Simulation summary

amorphous InGaZnO<sub>4</sub> quenched at 3 K/ps, In atom (neighbours O at 2.01, 2.02, 2.13, 2.30 and 2.46 Å; nearest metal Zn at 3.18 Å; 3.83 Å from the defect) at interstitial H (charge +1; as a hydroxyl; nearest metals Ga at 2.3 Å, Ga at 2.7 Å, In at 2.8 Å, Zn at 2.9 Å and In at 3.0 Å) by HSE06 on r²SCAN geometries (remark: such values missed their lab check, which had only other elements; a learned potential made the glass; includes a lasting rearrangement of the glass) -> C_Q(¹¹⁵In) -342 MHz, quadrupolar asymmetry parameter η<sub>Q</sub> 0.86